Within DFT-HSE06, Si migration by the interstitial mechanism in GaAs (zinc-blende, charge 0) is found to have a 3D migration barrier of 0.75 eV.
Within RPA+ on HSE06's orbitals, vacancy-mediated oxygen self-diffusion in polar orthorhombic HfO2 (q = +2) (remark: not checked against measurements) is found to have a migration energy for a single jump over the third-shortest distance (2.65 Å) of 0.77 eV.
Vacancy-mediated oxygen self-diffusion in rutile SnO2 (q = +2) was studied in CCSD(T) embedded in RPA+ (remark: not checked against measurements), where its 1NN hop barrier (d = 2.61 Å) equals 0.96 eV.
Diffusion of interstitial aluminum in GaAlN2 (space group P3m1) (ion charge: 3, path: the easiest) was studied in r2SCAN on a learned potential's paths, where its migration barrier Em equals 1.21 eV.
Within DFT-r2SCAN, diffusion of the Cl_S-V_S complex in zinc blende ZnS (q = +1) is found to have a 3D migration barrier of 2.66 eV.
Within DFT-HSE06, V migration by the interstitial mechanism in In2O3 (space group Ia-3) (bixbyite, charge +3, unpaired electrons: 2) is found to have a 3D migration barrier of 1.61 eV.
Within DFT-r2SCAN, Re migration by the vacancy mechanism in Ag (space group Fm-3m) (fcc, on Ag's site, paired with a vacancy of Ag) (remark: The lowest form has the vacancy as far from the guest as the definition allows, so they may repel, and be kept together only by the definition) is found to have a 3D migration barrier of 1.06 eV, a highest saddle-point energy for solute jumps of 1.06 eV, a diffusional activation energy of 1.90 eV, an E_f^vac of 0.86 eV and a solute–vacancy binding energy Eb (Eb > 0 for attraction) of 0.02 eV.
Within HSE06 on a learned potential's paths, vacancy-mediated gadolinium self-diffusion in orthorhombic GdAlO3 (ion charge: 3, path: the easiest) is found to have a migration barrier Em of 4.30 eV.
P migration by the interstitial mechanism in SiC (space group F-43m) (3C, charge +1, unpaired electrons: 2) was studied in DFT-r2SCAN (remark: If the spin changes on the way, to 0 unpaired electrons, the barrier in HSE06 could be as low as 2.20 eV), where its 3D migration barrier equals 2.35 eV.
Within RPA+ on r2SCAN's orbitals, diffusion of interstitial calcium in hexagonal BN (q = +2) (remark: this method missed its lab check) is found to have a migration energy within the (0 0 1) plane of 0.40 eV.
Within DFT-r2SCAN, diffusion of interstitial silicon in corundum Al2O3 (q = 0) is found to have a migration barrier within the (0 0 1) plane of 2.20 eV and an upper limit of the migration energy for three-dimensional diffusion of 2.50 eV.
Zr migration by the interstitial mechanism in ZnSe (zinc-blende, charge +1, unpaired electrons: 3) was studied in DFT-r2SCAN (remark: The search reached its limit of time before it had tried every likely hop, so a lower path is likelier than usual; If the spin changes on the way, to 1 unpaired electrons, the barrier in r2SCAN could be as low as 0.78 eV; this method missed its lab check), where its 3D migration barrier equals 1.61 eV.